| Formula | Symmetry | Case | Theory | Computed VBM–CBM gap [eV] | observed |
|---|---|---|---|---|---|
| lithium selenide (Li2Se) | Pn-3m | - | PBEsol | 2.5 | - |
| WTiSn2S8 | C2/m | - | HSE06 | 0.0 | - |
| EuF3 | P63/m | - | r²SCAN | 0.0 | - |
| ZrTiS2 | Pmma | - | HSE06 | 0.0 | - |
| lanthanum yttrium oxide (LaYO3) | Imma | biaxial ε_∥ = +1%, (100) plane | WC | 3.6 | - |
| In5C3N | P63mc | biaxial ε_∥ = -0.75%, (10-10) plane | PBEsol | 0.0 | - |
| tetragonal WO3 | P4/ncc | +3.6% uniaxial strain along [100] | WC | 0.5 | unstrained WO3 (P21/c): band gap = 2.6 eV (bulk) |
| MgSn3O4 | P4mm | at 1 GPa | r2SCAN+D3(BJ) | 0.9 | - |